Computed values

We ran r²SCAN on HSE06 geometries on a Pd_Si center in 4H-SiC (polytype: 4H, charge: 0, electron spin: 1, site: hexagonal Si, symmetry: ~Cs) (remark: the ground state is unsure) and found that its net spin on all the C atoms is 1.20 electrons, its net spin on all the Pd atoms is 0.59 electrons and its net spin on all the Si atoms is 0.21 electrons.